Computed values

Within RPBE, the tetragonal YAgBi₂ (001) surface (space group P4/nmm, tetragonal) is found to have a ΔE_H (RPBE) of 0.229 eV, a CO adsorption energy (RPBE) of -0.70 eV and an energy of adsorption of H minus that of CO using the Hammer–Hansen–Nørskov revised PBE (RPBE) functional of 0.92 eV. Within hybrid DFT (HSE06), triclinic (C₆H₁₃N₂)(H₂AsO₄)·H₂O (space group P1̄, triclinic) is found to have a calculated electronic band gap of 5.59 eV.